PBEsol on r2SCAN geometries gives interstitially incorporated Ti in amorphous Si2N2O (Fermi level at mid-gap) (remark: not checked against measurements; a learned potential made the glass; the guest binds to a flaw of the glass in some cells) a most stable charge state of 1 e. DD-PBE0 on HSE06 geometries predicts that a complex of a C substitutional on N and a Mg substitutional on B in h-boron nitride (at the measured lattice, charge +1, spin 1/2, about Cs symmetry) has a net spin on all the B atoms of 0.02 electrons, a net spin on all the C atoms of -0.11 electrons, a net spin on all the Mg atoms of 0.01 electrons and a net spin on all the N atoms of 1.08 electrons. DFT (r2SCAN) predicts that an O atom (bonded to 4 In and 1 Zn; to 3 In and 1 Zn without the defect; 2.90 Å from the defect) at an O vacancy with one H 3.8 Å away (charge -1; as H on metal; the missing O was bonded to 3 In and 1 Zn; the metals nearest to the vacant site are Zn at 1.8 Å, In at 1.8 Å, In at 2.2 Å, Zn at 2.9 Å and In at 3.2 Å) in amorphous In-Zn oxide (In:Zn = 2:1) (remark: such values missed their lab check; a learned potential made the glass; it may ionize in a larger cell; metals trap two of the electrons, and in HSE06 such forms are almost never as stable as charge +1) has a quadrupole coupling C_Q of ¹⁷O of -1.93 MHz and a field-gradient asymmetry η of 0.64. DFT (r2SCAN) gives Ta diffusing by the vacancy mechanism in vanadium aluminum carbide [P6_3/mmc] (on Al's site, paired with a vacancy of Al) a magnetic moment of Ta (at the transition state) of 0 μB, a relaxation volume (at the transition state) of 2.2 Å³, a shortest Ta-V distance (at the transition state) of 2.51 Å and a shortest Ta-Al distance (at the transition state) of 2.56 Å. HISS predicts that Pt on Zr's site in monoclinic ZrO2 [P21/c] (net spin 2 μB at charge +2 and 1 μB at charge +1) (remark: the same atoms are lower as another defect; such values missed their lab check) has an emission width at 0 K (electron capture at charge +2) of 0.55 eV. r2SCAN+rVV10 with HSE06 band edges + a hydrogenic model with r2SCAN's band mass gives a S substitutional on Sb in ordered AlSb0.75As0.25 [P-43m] (an ordered alloy) (remark: spin-orbit coupling matters here, and is left out; this method missed its lab check) a transition level above valence band (+1/0) of 1.40 eV and a transition level below conduction band (+1/0) of 0.02 eV. hybrid DFT (HSE06) gives a complex of an Al substitutional on Si and a Ti substitutional on Hf in hafnium silicate [I4_1/amd] (charge 0, spin 1/2, about Cs symmetry, nucleus: O with 1 Al at 1.83 Å, 1 Ti at 2.12 Å and 1 Hf at 2.41 Å, with the most spin) a net p spin on the atom (in its PAW sphere) of 0.693 electrons. rev-vdW-DF2 gives the band of the Mo-O stretch of OH bonded to Hf and Mo (one mode per cell) at the reacting site after the step O-MoF5* + H2O → O-MoF4(OH)* + HF (earlier: MoF6 binds at O-H and loses F as HF) on hydroxylated (-111) surface of monoclinic HfO2 with 2.3 terminal OH/nm² and 2.3 bridging OH/nm² (1.3 nm² cell) (remark: not checked against measurements; other bonds also changed, which the equation doesn't show; the product may have lower forms) an infrared intensity (per cell, field normal to the surface) of 2.1 km/mol. hybrid DFT (HSE06) predicts that Tb-doped m-HfO2 (P21/c), 6.25 cat% Tb, with 1.56% compensating O vacancies (stress-free, one quasi-random Hf30Tb2O63 cell) (remark: not checked against measurements; 4f levels left out) has a calculated band gap (counting any defect levels) of 5.5 eV. HSE06 on r2SCAN geometries gives an In atom (bonded to 6 O at 2.10 to 2.33 Å) in amorphous indium zinc oxide with an atomic In:Zn ratio of 1:2 (defect-free, quenched sample 7) (remark: such values missed their lab check, which had only other elements; a learned potential made the glass) a quadrupole coupling C_Q of ¹¹⁵In of 249 MHz. optB88-vdW//rev-vdW-DF2 gives IrF6 adsorbed on Si-terminated IrSi(011) (axes b < a < c) precovered with 3.8 N(CH3)2 per nm² (1.57 nm² cell) (remark: the same calculation in rev-vdW-DF2 missed its lab check on clean surfaces; the layer rearranges into a higher form than its reference, and a lower one may exist) an adsorption energy (negative if bound) of -5.15 eV. HSE06 ΔSCF on r2SCAN geometries predicts that an O atom (neighbours Ga at 1.83 Å (which has 4 O), In at 2.06 Å (5 O), In at 2.26 Å (5 O); 3.36 Å from the defect) at an O vacancy with one H 3.7 Å away (charge -1; as H on metal; the missing O was bonded to 1 In and 2 Ga; the metals nearest to the vacant site are In at 1.5 Å, In at 2.0 Å, In at 2.4 Å, In at 3.3 Å and Ga at 3.3 Å) in amorphous In-Ga oxide (In:Ga = 1:1) (remark: not checked against measurements; a learned potential made the glass; it may ionize in a larger cell; metals trap two of the electrons, and in HSE06 such forms are almost never as stable as charge +1; without the cell's charged background, about 0.2 eV higher per unit of positive charge) has a core-level O 1s binding-energy shift (relative to its element's mean in the defect-free film) of -0.37 eV. DFT (r2SCAN) gives Nb migration by the vacancy mechanism in TiAl3 [I4/mmm] (starting from Nb on Al's site and a vacancy of Al, whose lowest pair has Nb moved to Ti's site) (remark: not checked against measurements; the host rearranges differently round the pair and the lone vacancy) a solute-vacancy binding energy (positive if they attract) of 0.51 eV. rev-vdW-DF2 gives Si-terminated TiSi(210) (lattice constants b < c < a) with adsorbed SiH3SiHSiH3 (remark: this method missed its lab check; an adsorbate has partly split) a formation energy (against SiH4(g) and H2(g)) of -2.43 eV. HISS predicts that H_i near the a-Al2O3/a-Si3N4 interface (3.8 Å into the amorphous Si3N4 from interface 2, bonded to 1 N at charge +1, bonded to 1 Si at charge -1, Fermi level at the VBM of amorphous Si3N4, against H2 molecules) (remark: one site in one model; not checked against measurements) has a formation energy (charge +1) of -2.60 eV. HSE06-D3(BJ)//r2SCAN+rVV10 gives the reaction SiH3* → SiH2* + H* (decomposition of an adsorbed fragment; the group's H moves to a surface Si atom that is three or more bonds from its site, and its Si atom bonds to a surface Si atom that is two bonds from its site) at the two atoms of one dimer (Si-SiH3 and Si-H) on otherwise clean Si(001)-2×1 at ε∥ = −3.0% (2.22 nm² cell) (remark: r2SCAN+rVV10 missed its lab check on barriers; a state with two lone dangling bonds may have a lower, spin-polarized form) an activation barrier of 0.96 eV and a reverse barrier of 1.49 eV.